Simulation summary

## Si2N2O, recoil event initiated on the silicon sublattice, sinoite, axes c < b < a, struck atom with 3 N and 1 O bonds, 200-atom supercell at 0 K, kick tilted about 3° from [001], 12° from aiming at a bonded neighbour, straight-line impact parameter 0.2 Å relative to the Si atom 4.8 Å ahead, single MD run after a 22.6 eV kick
RPBE on r²SCAN geometries results
remark: not checked against measurements
trajectory's peak potential energy above that of the defect-free crystal: 15.10 eV

## InP in F-43m, recoiling In atom, bonded to 4 P, 144-atom cell at 0 K, kicked along [0.34 0.92 -1], 49° from pointing at a bonded neighbour, on a line that passes 1.0 Å from the In atom 4.0 Å ahead, one trajectory after a recoil of 14.3 eV
DFT-r2SCAN results
remark: not checked against measurements
trajectory's peak potential energy above that of the defect-free crystal: 11.04 eV

## BN, recoiling N atom, hexagonal BN structure, bonded to 3 B, 192-atom cell at 0 K, at r2SCAN+rVV10's lattice, kicked along [0 -1 1 0.32], 63° from pointing at a bonded neighbour, on a line that passes 1.2 Å from the B atom 2.6 Å ahead, one trajectory after a recoil of 24.8 eV
PBEsol on r²SCAN geometries results
remark: not checked against measurements
trajectory's peak potential energy above that of the defect-free crystal: 18.89 eV

## ordered In0.5Ga0.5As, recoil event initiated on the indium sublattice, CuAu-ordered zinc blende, PKA bonded to 4 As, 144-atom supercell, 0 K, recoil along [0.59 -0.24 1], 47° from the nearest bond direction, impact parameter 1.1 Å to the As atom 4.7 Å ahead, single trajectory at E_PKA = 13.1 eV
DFT-r2SCAN results
remark: not checked against measurements
trajectory's peak potential energy above that of the defect-free crystal: 10.33 eV

## WSe2, recoiling Se atom, 2H polytype, bonded to 3 W, 150-atom cell at 0 K, at r2SCAN+rVV10's lattice, kicked about 3° off [000-1], 128° from pointing at a bonded neighbour, on a line that passes 0.2 Å from the W atom 4.9 Å ahead, one trajectory after a recoil of 46.9 eV
r²SCAN molecular dynamics results
E_pot(t = 6.35 fs) − E_pot(perfect crystal): 2.02 eV
E_pot(t = 8.5 fs) − E_pot(perfect crystal): 3.05 eV
E_pot(t = 12.89 fs) − E_pot(perfect crystal): 5.26 eV
E_pot(t = 18.56 fs) − E_pot(perfect crystal): 8.64 eV
E_pot(t = 27.06 fs) − E_pot(perfect crystal): 15.80 eV
E_pot(t = 40.88 fs) − E_pot(perfect crystal): 30.14 eV

## HfO2, recoiling Hf atom, monoclinic baddeleyite structure, axes a < b < c, β = 99°, bonded to 7 O, 192-atom cell at 0 K, kicked about 3° off [001], 31° from pointing at a bonded neighbour, on a line that passes 1.1 Å from the O atom 1.8 Å ahead, one trajectory after a recoil of 39.1 eV
PBEsol on r²SCAN geometries results
remark: not checked against measurements
trajectory's peak potential energy above that of the defect-free crystal: 26.39 eV

## Sb2Te3, recoil event initiated on the antimony sublattice, tetradymite structure, recoiling atom with 6 Te bonds, 140-atom supercell, 0 K, at the r2SCAN+rVV10 lattice, about 3° off the reversed bond vector of one neighbour, 3° from the nearest bond, 127° from the c axis, trajectory line 0.2 Å from the Te atom 3.2 Å ahead, single trajectory, PKA energy 22.6 eV
HSE06 on r²SCAN geometries results
remark: not checked against measurements
trajectory's peak potential energy above that of the defect-free crystal: 12.03 eV

## cubic AlAs in F-43m, recoil event initiated on the arsenic sublattice, struck atom bonded to 4 Al, 29.7 eV transferred, single event, 144 atoms per cell, 0 K, initial momentum along [-0.2 -1 -0.57], 29° off the direction to a bonded atom, Al lying 2.1 Å downrange at a lateral offset of 1.2 Å
DFT-r2SCAN results
remark: not checked against measurements
trajectory's peak potential energy above that of the defect-free crystal: 24.20 eV